Computed values

compound & case & functional & remark & result \\
\hline
H-covered 4H-SiC(0001) with bilayer steps, apart from the reacting sites & reaction H(g) + F* → HF(g) (abstraction by a radical) at a surface C atom at a step's edge, co-adsorbed H on an adjacent C, slab supercell with 2.62 nm² surface area per side & rev-vdW-DF2//r²SCAN+rVV10 & not checked against measurements & adsorption energy before reaction, E(adsorbed) − E(separated) -0.07 eV; reaction energy ΔE, separated reactants → separated products -1.80 eV; reaction energy excluding product desorption (separated reactants to adsorbed products) -1.97 eV; desorption energy E$_{des}$ (gaseous product) 0.18 eV \\
aqueous cleavage of the Si-O bond of Si(OH)2(O⁻)-OSiH3 (a cluster model of SiO2 in an alkali) by HF2⁻ & 3 additional explicit water molecules, 1 M etchant, associative mechanism & DLPNO-CCSD(T)/CBS//B3LYP-D4 plus ωB97M-V/SMD solvation & this method missed its lab check; the change with temperature is unreliable; continuum solvation is poor at so high a charge & base-10 logarithm of the per-bond Eyring rate in s⁻¹ at 80 °C and an etchant concentration of 1 mol L⁻¹ 4.5 \\
an isolated pair of neutral Ga and Hg atoms & lowest electronic state found, relative to the separate atoms & scalar-relativistic r²SCAN & not checked against measurements & interatomic potential energy U(r) at r = 1.4 Å 34.17 eV; interatomic potential energy U(r) at r = 1.5 Å 21.92 eV; interatomic potential energy U(r) at r = 1.6 Å 14.00 eV; interatomic potential energy U(r) at r = 1.8 Å 5.508 eV; interatomic potential energy U(r) at r = 2 Å 1.906 eV; interatomic potential energy U(r) at r = 2.2 Å 0.410 eV \\
free-standing (010) slab of polar orthorhombic (Pca21) Hf$_{0.5}$Zr$_{0.5}$O$_2$ with 6 cation layers & polar c axis, layer-by-layer Hf/Zr ordering, 2 adsorbed NH$_3$ per face per 27 Å² surface unit cell & HSE06 on r²SCAN+rVV10 geometries & not checked against measurements; sensitive to the arrangement of H; the k-mesh can miss a band edge & average bulk-based EA of the two surfaces -0.53 eV \\